Calculated properties

1. beta-ZrSi (space group Cmcm): r2SCAN mass per unit volume 5.62 g/cc, formation energy with respect to competing phases -103 meV atom⁻¹, cohesive energy per atom 6.15 eV per atom, DOS at EF 0.24 per eV per atom [experiment: ZrSi (phase not stated): density = 5.56 g/cm³ (X-ray)]
2. Li5SbO5 (space group C2/m): r2SCAN mass per unit volume 3.69 g/cc, formation energy with respect to competing phases -17 meV atom⁻¹, cohesive energy per atom 4.28 eV per atom
3. chalcopyrite CdSiAs2 (space group I-42d): r2SCAN mass per unit volume 5.03 g/cc, formation energy with respect to competing phases -48 meV atom⁻¹, cohesive energy per atom 3.07 eV per atom [experiment: density = 5.12 g/cm³ (chalcopyrite, from lattice constants)]
4. Zr3GaO (space group Cmcm): r2SCAN mass per unit volume 7.04 g/cc, formation energy with respect to competing phases -2 meV atom⁻¹, cohesive energy per atom 6.05 eV per atom, DOS at EF 0.47 per eV per atom
5. AgCd2AlO4 (space group I-42m): r2SCAN mass per unit volume 6.13 g/cc, formation energy with respect to competing phases 93 meV atom⁻¹
6. Y3IrGa3 (space group C2/m): r2SCAN mass per unit volume 7.24 g/cc, formation energy with respect to competing phases 11 meV atom⁻¹, cohesive energy per atom 4.84 eV per atom, DOS at EF 0.39 per eV per atom
7. BaTi4O9 (space group Pmmn): r2SCAN mass per unit volume 4.50 g/cc, formation energy with respect to competing phases 9 meV atom⁻¹, cohesive energy per atom 6.68 eV per atom [experiment: density = 4.6 g/cm³ (pycnometric)]
8. matlockite-type BaBrF (space group P4/nmm): r2SCAN mass per unit volume 5.13 g/cc, formation energy with respect to competing phases -66 meV atom⁻¹, cohesive energy per atom 4.86 eV per atom [experiment: density = 4.96 g/cm³ (tetragonal)]
9. Ba3Ge2B6O16 (space group P-1): r2SCAN mass per unit volume 4.53 g/cc, formation energy with respect to competing phases -14 meV atom⁻¹, cohesive energy per atom 6.22 eV per atom
10. Ac3Pt8Au (space group R3m): r2SCAN mass per unit volume 16.64 g/cc, formation energy with respect to competing phases 6 meV atom⁻¹, cohesive energy per atom 5.92 eV per atom, DOS at EF 0.56 per eV per atom
11. CaSb3O6 (space group R-3): r2SCAN+rVV10 mass per unit volume 5.48 g/cc, formation energy with respect to competing phases 240 meV atom⁻¹, cohesive energy per atom 4.47 eV per atom, DOS at EF 0.39 per eV per atom
12. scandium tellurate (Sc2TeO6) (space group P42/mnm): r2SCAN mass per unit volume 4.90 g/cc, formation energy with respect to competing phases 11 meV atom⁻¹, cohesive energy per atom 5.73 eV per atom
13. CaRh5As2 (space group Immm): r2SCAN mass per unit volume 8.95 g/cc, formation energy with respect to competing phases 65 meV atom⁻¹, cohesive energy per atom 4.94 eV per atom, DOS at EF 0.57 per eV per atom
14. tetragonal tungsten bronze Sr3Nb5O15: r2SCAN mass per unit volume 5.24 g/cc, formation energy with respect to competing phases 31 meV atom⁻¹, cohesive energy per atom 6.58 eV per atom, DOS at EF 0.11 per eV per atom
15. ZrSe3 (space group P21/m): vdW-DF-cx mass per unit volume 5.85 g/cc, formation energy with respect to competing phases -62 meV atom⁻¹, DOS at EF 0.08 per eV per atom
16. Sc2GeS (space group R-3m): HSE06 mass per unit volume 4.15 g/cc, formation energy with respect to competing phases 31 meV atom⁻¹
17. MoPd3 (space group Pmmn): r2SCAN mass per unit volume 11.63 g/cc, formation energy with respect to competing phases 40 meV atom⁻¹, cohesive energy per atom 4.53 eV per atom, DOS at EF 0.68 per eV per atom
18. chalcopyrite copper gallium telluride: r2SCAN+rVV10 mass per unit volume 6.00 g/cc, formation energy with respect to competing phases -33 meV atom⁻¹, cohesive energy per atom 3.36 eV per atom [experiment: density = 5.99 g/cm³ (chalcopyrite), cohesive energy = 3.239 eV per atom (heat of atomization)]
19. K3Ca2BiO6 (space group C2/m): r2SCAN mass per unit volume 4.42 g/cc, formation energy with respect to competing phases -47 meV atom⁻¹, cohesive energy per atom 4.25 eV per atom
20. CaHf2Ir3 (space group P4/mmm): OFR2 mass per unit volume 14.88 g/cc, DOS at EF 0.45 per eV per atom
21. K2SnSe3 (space group P-1): r2SCAN+rVV10 mass per unit volume 3.69 g/cc, formation energy with respect to competing phases 8 meV atom⁻¹, cohesive energy per atom 3.28 eV per atom [experiment: density = 3.53 g/cm³ (triclinic, single crystal, calculated from X-ray cell)]
22. SrCrTeO6 (space group P312): r2SCAN mass per unit volume 4.93 g/cc, formation energy with respect to competing phases 13 meV atom⁻¹, cohesive energy per atom 4.79 eV per atom
23. Na5Gd4Si4O16F (space group I-4): r2SCAN mass per unit volume 5.06 g/cc, formation energy with respect to competing phases -6 meV atom⁻¹, cohesive energy per atom 6.04 eV per atom
24. Sr3SbBO3 (space group P63/mmc): r2SCAN+rVV10 mass per unit volume 4.41 g/cc, formation energy with respect to competing phases -52 meV atom⁻¹, cohesive energy per atom 5.55 eV per atom
25. FeSi4P4 (space group P1): r2SCAN+rVV10 mass per unit volume 3.41 g/cc, formation energy with respect to competing phases -38 meV atom⁻¹, cohesive energy per atom 4.55 eV per atom
26. Nb3Se4 (space group P63/m): LDA mass per unit volume 6.81 g/cc, formation energy with respect to competing phases -44 meV atom⁻¹, DOS at EF 0.47 per eV per atom
27. TaPt (space group Pmma): r2SCAN mass per unit volume 19.24 g/cc, formation energy with respect to competing phases 22 meV atom⁻¹, cohesive energy per atom 7.49 eV per atom, DOS at EF 0.46 per eV per atom
28. α-tin monosulfide: r2SCAN+rVV10 mass per unit volume 5.10 g/cc, formation energy with respect to competing phases -87 meV atom⁻¹, cohesive energy per atom 3.79 eV per atom [experiment: density = 5.08 g/cm³ (orthorhombic), cohesive energy = 682 kJ/mol (heats of formation)]
29. Ag2CdSiTeS3 (space group Cm): r2SCAN mass per unit volume 4.98 g/cc, formation energy with respect to competing phases 72 meV atom⁻¹, cohesive energy per atom 3.28 eV per atom
30. Mn4Fe2Ga3 (space group P-3m1): r2SCAN mass per unit volume 7.34 g/cc, formation energy with respect to competing phases 52 meV atom⁻¹, cohesive energy per atom 3.55 eV per atom, DOS at EF 0.57 per eV per atom
31. Y3MgRh4 (space group R-3m): r2SCAN mass per unit volume 7.80 g/cc, formation energy with respect to competing phases -1 meV atom⁻¹, cohesive energy per atom 5.28 eV per atom, DOS at EF 0.34 per eV per atom
32. Hg3Se2S (space group Cc): HSE06 mass per unit volume 7.76 g/cc, formation energy with respect to competing phases 3 meV atom⁻¹